Calculations on C on Si's site next to Mg on Si's site in α-quartz SiO2 in P3221 (in its lowest form at each charge) with r²SCAN (remark: not checked against measurements) yield a relaxation volume ΔV$_{rel}$ of the -1 charge state, Fermi energy at the valence band edge of 12.9 Å3 and a relaxation volume in charge state -1 with the Fermi level at the conduction band minimum of -2.0 Å3.
Calculations on Sr substituting for As (SrAs) in As2 Se3 in C2/m (4i lattice site, nearest-neighbour shell of 3 Se atoms, mean separation 2.47 Å) with DD-RSH-CAM + a hydrogenic model with r2SCAN's band mass (remark: this method missed its lab check) yield an acceptor level (-1/0) above E$_{v}$ of 0.00 eV and an acceptor level (-1/0) below E$_{c}$ of 0.94 eV.
Calculations on wurtzite AlN with Ga on 4.17% of the cation sites and La on 4.17% of the cation sites (stress-free, one quasi-random Al44Ga2La2N48 cell, uniform polarization reversal through the layered hexagonal structure) with HSE06 on r2SCAN+rVV10 geometries yield a computed VBM–CBM gap (at the transition state) of 3.91 eV.
With HSE06 on r2SCAN geometries, we obtain for AlP (F-43m) with Sn replacing 3.12% of the Al atoms (7.6×10²⁰ cm⁻³) (periodically repeated neutral dopants, lattice constants fixed at the undoped r2SCAN values, no SOC) (remark: this method missed its lab check) an electron effective mass from the plasma frequency (undoped host, rigid bands, same n) of 0.408 m_e and an unscreened plasma energy of the undoped host in the rigid-band approximation at the same electron concentration of 1.60 eV.
With RPBE//r2SCAN+rVV10, we obtain for the reaction TaCl5 → TaCl4* + Cl* (dissociative adsorption) on clean platinum (111) surface (lateral cell area of 1.07 nm²) (remark: r2SCAN+rVV10 missed its lab check on barriers; its electronic state is in doubt) an activation barrier relative to the adsorbed state of 0.04 eV, a saddle-point energy relative to the separated reactants of 0.50 eV, an energy barrier of the reverse step of 0.42 eV and a maximum uphill energy along the reaction pathway, from any state to any later one of 0.50 eV.
Calculations on a surface Rh atom (bonded to 9 Rh, and to C of the adsorbate; level with the adsorbate-free surface's top heavy atom; one of 3 alike) beside the adsorbed product of the step Pt(MeCp)Me3 → Pt(MeCp)Me2* + Me* on pristine rhodium (111) substrate (at a coverage of 1.01/nm²) with RPBE ΔSCF on r2SCAN+rVV10 geometries (remark: its lab check passed, but had no case like this; the product may have lower forms) yield a BE(Rh 3d5/2) relative to the Fermi edge with single-line experimental calibration of 306.93 eV and a Rh 3d5/2 BE shift from the substrate signal of -0.29 eV.
With HISS, we obtain for the Ta interstitial (Ta$_\text{i}$) in Ga1 N1 (total magnetic moment 0 μB for q = +3 and 1 μB for q = +2) (remark: the same atoms are lower as another defect; such values missed their lab check) an emission linewidth at 0 K for electron capture by the +3 charge state of 0.33 eV and a photoluminescence linewidth at 0 K for recombination of a valence-band hole with the defect in charge state +2 of 0.30 eV.
Calculations on cleavage of iodine from surface-bound AlH$_{2}$I, with AlH$_{2}$ and I both staying adsorbed, on Ni$_{2}$Al$_{3}$(10$\bar{1}$1) terminated by aluminum with rev-vdW-DF2 (remark: this method puts whole depositions too far uphill) yield a reaction energy with each species adsorbed separately of -0.21 eV.
Calculations on a Si vacancy near the interface of SiO2 on 4H-SiC(1-100) (0.2 Å into the 4H-SiC from interface 2, at a site bonded to 3 C + 1 O) with HISS (remark: one site in one model; the same calculation in HSE06 missed its lab check) yield a disproportionation energy U_eff for 2 D^q → D^(q+1) + D^(q−1), q = -3 of 0.62 eV.
With HSE06, we obtain for Os substituting for Al (OsAl) in alpha-Al$_{2}$O$_{3}$ in R$\bar{3}$c (charge +2, spin 3/2, about C3 symmetry, nucleus: Al with 6 O at 1.82 to 2.03 Å, 3.6 Å from the atom with the most spin, mean of 3 alike) (remark: the isotropic part lacks core polarization) a ²⁷Al principal hyperfine constant A$_{ii}$ (smallest in magnitude) of 1.43 MHz, an intermediate-magnitude principal value of the ²⁷Al hyperfine tensor of 1.51 MHz and a principal ²⁷Al hyperfine coupling of largest magnitude of 3.54 MHz.
With one-shot HSE06 on r2SCAN+rVV10 orbitals and geometries, we obtain for a self-standing TiO$_{2}$(210) film of 4 cationic layers derived from the bulk brookite structure (indexed with a = 9.2 Å, b = 5.4 Å, c = 5.1 Å, coverage of 4 HF per 73 Å² on each surface) (remark: not checked against measurements; sensitive to the arrangement of H) an ionisation energy change ΔIE from the bare film (bulk band-edge reference, two-face average) of 0.23 eV.
With DD-r2SCAN, we obtain for W substituting for Al (WAl) in Al1 N1 (total magnetic moment 2 μB for q = +1 and 3 μB for q = 0) (remark: the spin is unsure; the carrier changes its orbital on the way; from an extrapolated curve; such barriers missed their lab check, and real ones can be far lower) a classical electron capture barrier at charge +1 from the configuration coordinate diagram of 0.60 eV.
Calculations on an O atom (bonded to 4 Zn; 2.94 Å from the defect) at an O vacancy holding one H (charge +1; as H on metal; the missing O was bonded to 1 Ga and 2 Zn; nearest metals Zn at 1.7 Å, Zn at 1.8 Å, Ga at 2.9 Å, Zn at 3.0 Å and Zn at 3.5 Å) in Ga-Zn-O in the amorphous phase (Ga:Zn at. ratio 1:5) with LAK on r2SCAN geometries (remark: such values missed their lab check; a learned potential made the glass) yield a C_Q (e²qQ/h) of ¹⁷O of -1.59 MHz.
Calculations on rock salt ZnO with Li on 4.17% of the cation sites and Al on 4.17% of the cation sites (stress-free, one quasi-random Zn44Li2Al2O48 cell) with PBEsol (remark: the same calculation in HSE06 missed its lab check) yield a computed VBM–CBM gap (counting any defect levels) of 1.04 eV.
With rev-vdW-DF2, we obtain for the surface reaction SiH$_{3}$SiH(a) → SiH$_{3}$(a) + SiH(a) on ZrSi$_{2}$(021) terminated by Si (cell with c < a < b) (remark: not checked against measurements; a bond is so stretched that an adsorbate may be little more than its pieces) a reaction energy with each species adsorbed separately of -0.68 eV.
With r2SCAN+rVV10 with PBEsol's Born charges and ε∞, we obtain for an anatase cell of 16 TiO$_{2}$ units with 1 Zn and 1 W occupying Ti positions (most stable ordering found, fully relaxed to zero stress, SG Pmm2, axes of the undistorted anatase cell with a ≤ b, monodomain at 0 K, constant strain) (remark: this method missed its lab check) a mean static relative permittivity of 47.4, an ε$_{a}$(0) of 68.6, a static permittivity in the b direction of 48.9 and a static dielectric tensor component ε$_{cc}$ of 24.8.
With r2SCAN on HSE06 geometries, we obtain for a complex of Si substituting for Ga and an As vacancy (SiGa–VAs) in As1 Ga1 (charge +1, spin 1/2, about Cs symmetry, nucleus: As with 4 Ga at 2.44 to 2.50 Å, 6.13 Å from the atom with the most spin, mean of 2 alike) (remark: this charge is never the stable one; the isotropic part lacks core polarization; in a test radical the isotropic part was over 25% off the all-electron value) an isotropic hyperfine coupling to arsenic-75 of 70.5 MHz and an axial component T of the As-75 hyperfine tensor (A∥ = a$_{iso}$ + 2T) of 11.3 MHz.
Calculations on the As interstitial (As$_\text{i}$) in ordered Mg$_{0.75}$Cd$_{0.25}$Te in P$\bar{4}$3m (chemically ordered alloy) with r2SCAN+rVV10 (remark: the spin is unsure; a lower state may be missing; the guest may have taken a host atom's site) yield a no. of unpaired e⁻ (charge +3) of 0.0.
With PBEsol ΔSCF on r2SCAN geometries, we obtain for Si on Y's site next to Zr on Y's site in cubic Y2O3 in Ia-3 (charge -2, on the Y site with 6 O at 2.25 to 2.33 Å and the Y site with 6 O at 2.28 Å, atom: Si with 2 O at 1.77 to 1.81 Å, part of the defect) (remark: such values missed their lab check; the frozen core may make Si's shifts 10 to 20% too large) a ΔE$_{B}$(Si 2p) relative to Si_Y (q = +1) of -3.70 eV.
With r2SCAN+rVV10, we obtain for the reaction Al-O + H2O → Al-OH + H-O of one molecule with one Al-O bond in amorphous LaAlO$_{3}$ network (at the transition state, for one typical 1.78 Å Al–O bond, with the attacked Al bonded to 4 O and the leaving O to 2 Al and 1 La at 114° and 122° to the bond) (remark: a learned potential made the glass) a Bader atomic charge Q of the attacked aluminum centre of 2.47 e, a Bader charge of the leaving oxygen of -1.54 e, a partial charge (Bader) on the molecule's O of -1.42 e and a Bader charge q(H) of the transferred atom of 0.62 e.
Calculations on gaseous AlH2(OH) (name: dihydrido(hydroxo)aluminium) with binary-encounter-Bethe (BEB) theory on G0W0 levels//ωB97X-D3(BJ) (remark: not checked against measurements) yield a total electron-impact ionization cross section at 12 eV of 0.0701 Å², a total electron-impact ionization cross section at 15 eV of 0.783 Å², a total electron-impact ionization cross section at 20 eV of 2.20 Å², a total electron-impact ionization cross section at 30 eV of 4.05 Å², a total electron-impact ionization cross section at 50 eV of 5.45 Å² and a total electron-impact ionization cross section at 70 eV of 5.71 Å².
Calculations on a surface Ag atom (bonded to 9 Ag, and to Cl and Mo of the adsorbate; level with the adsorbate-free surface's top heavy atom) beside the adsorbed product of the step MoCl5 → MoCl4* + Cl* on pristine silver (111) substrate (at a coverage of 0.87/nm²) with r2SCAN on r2SCAN+rVV10 geometries (remark: may be in another magnetic state; the product may have lower forms; may include a change of magnetic state) yield a net Bader charge of the core-ionized silver atom, core-hole charge included of 0.56 e.
Calculations on an Al atom (bonded to 3 Cl, and to 2 O of the surface) of intact adsorbed AlCl3 on bare monoclinic HfO2(001) (coverage 0.95 per nm²) with r2SCAN ΔSCF on r2SCAN+rVV10 geometries (remark: not checked against measurements; the surface is metastable, as it has a lower form; at best metastable, as a reacted form is lower) yield an Al 2p3/2 binding energy shift relative to Al bonded to 3 Cl in gas-phase AlCl$_{3}$ of -2.82 eV, an initial-state term of ΔE$_{B}$(Al 2p3/2) relative to Al attached to 3 Cl in AlCl$_{3}$ gas of -1.47 eV and an Al 2p3/2 final-state shift (screening part only) vs. Al bonded to 3 Cl in AlCl$_{3}$(g) of -1.35 eV.
With r2SCAN-D4/SMD//B3LYP-D4, we obtain for the oxidation of the germanium model compound GeH$_{2}$(OH)–GeH$_{3}$ at its Ge–Ge bond by the ClO⁻ anion in water (microsolvated by 3 additional H2O, c(etchant) = 1 mol/L, oxidation in multiple steps) (remark: this method missed its lab check) a G(reactant complex) − G(separated reactants) at 25 °C of 18.3 kJ mol⁻¹, a G(adduct intermediate) − G(separated reactants) at 25 °C of 30.3 kJ mol⁻¹, a Gibbs energy of the second transition state relative to the separated reactants (Ge-O forms, Ge-Ge breaks and O-Cl breaks, 25 °C) of 50.9 kJ/mol and a Gibbs free energy change from the separated reactants to the product complex at 25 °C of -329.1 kJ mol⁻¹.
Calculations on the elementary step BH$_{3}$* → BH$_{2}$* + H* on N(CH$_{3}$)$_{2}$-covered Mo(110) with 2.7 preadsorbed N(CH$_{3}$)$_{2}$ per nm² (lateral cell area: 1.12 nm²) with rev-vdW-DF2 yield a stretched B-H bond length in the TS geometry (bond breaking) of 1.79 Å, an abs(ν$_{imag}$) at the TS, rigid slab of 628 cm⁻¹, a Q$_{ads}$^TS (Bader, net) of -0.93 e and a ΔZPE‡ (forward) of -0.09 eV.
Calculations on Pd substituting for N (PdN) in N1 W1 in Pm$\bar{3}$m with r²SCAN (remark: not checked against measurements) yield a solution energy of Pd relative to bulk Pd and N$_{2}$ of 4.09 eV.
With PBE0-D3(BJ)//ωB97X-D3(BJ), we obtain for the reactant-side complex (gas-phase protolysis, AlF$_{3}$ + CH$_{3}$CH$_{2}$OH → Al(CH$_{3}$CH$_{2}$O)F$_{2}$ + HF) (2S+1 = 1) (remark: not checked against measurements) a relative enthalpy ΔH at 298 K (isolated reactants taken as zero) of -145.0 kJ mol⁻¹.
With harmonic transition-state theory on r2SCAN+rVV10//rev-vdW-DF2, we obtain for W(CH$_{3}$)$_{6}$* dissociation to W(CH$_{2}$)(CH$_{3}$)$_{5}$* + H* over H-precovered (7.2 nm⁻²), Si-terminated tetragonal WSi$_{2}$(112) (lateral cell area: 1.24 nm²) (remark: the same calculation in rev-vdW-DF2 missed its lab check on clean surfaces' barriers; any barrier to entering the layer is left out; only an estimate, as no saddle converged; may be too fast, as any rise to the separated fragments isn't counted) a log10 of the reactive sticking coefficient at 300 °C, neglecting site blocking by the layer of -6.0.
With HSE06 on r2SCAN geometries, we obtain for Mn-doped Si (Fd-3m, 7.7×10²⁰ cm⁻³, 1.56 at.% substitutional Mn) (neutral impurities periodically arranged on sites of -43m symmetry, undoped crystal's r2SCAN cell dimensions, no spin-orbit interaction) (remark: not checked against measurements) a doped-to-undoped conduction band velocity ratio at the filling level for one electron per dopant, corrected for supercell band folding of 0.98, a spectral weight of the unfolded conduction band at the hypothetical E$_{F}$ for n = N$_{dopant}$ of 91 %, a Mn-projected weight of the conduction band at the E$_{F}$ expected for one electron per dopant of 5.3 % and a fraction of the conduction band on the replaced host atom prior to doping, at the filling level for one electron per dopant of 1.6 %.
With a mean-field microkinetic model on optB88-vdW//rev-vdW-DF2 (worse than guessing on published processes), we obtain for thermal ALD of MoSi2 on Mo/Si-terminated tetragonal MoSi2(110) from MoOCl4, then Si2Cl6, then H2 (doses: 10 Pa for 2 s then 100 Pa for 10 s then 100 Pa for 10 s, with 5 s purges) (remark: this model missed its lab check; some by-products' volatility is assumed; self-limited growth; the amount may depend on the film's assumed reach) a net Mo loading per cycle at T = 400 °C of 1.8 atoms/nm² and a net Si loading per cycle at T = 400 °C of 3.7 atoms/nm².
Calculations on the aqueous conversion of [Co(NH2OH)3(H2O)3]²⁺ (octahedral, quartet, ligand bound by 1 O on N and 2 amine N, protonated at O on N ×2 and amine N) to [Co(NH2OH)3(H2O)3]²⁺ (octahedral, doublet, ligand bound by 3 amine N, protonated at O on N ×3) (ligand, in any protonation state: hydroxylamine) with ωB97M-V/SMD//B3LYP-D4 with 12 explicit outer waters and a learned potential's vibrations (remark: not checked against measurements; unsure by about 10 kJ/mol) yield a standard Gibbs energy change (ΔG°, 25 °C) of 48.0 kJ mol⁻¹.
Calculations on the aqueous cleavage of the Si-H bond of Si-H at a corner of a ten-atom cage cut from silicon and capped with H, as on a (111) face (a cluster model of silicon) by F⁻ with NH4⁺ (3 further explicit waters, etchant at 1 mol/L, its parts already together, associative path) with ωB97M-V/SMD//B3LYP-D4 (remark: this method missed its lab check; the change with temperature is unreliable) yield a Gibbs free energy barrier at 80 °C (largest rise from the reactants or any preceding minimum) of 143.7 kJ mol⁻¹ and a lg(k/s⁻¹) per bond from Eyring theory at 80 °C and c(preassociated etchant) = 1 mol/L of -8.4.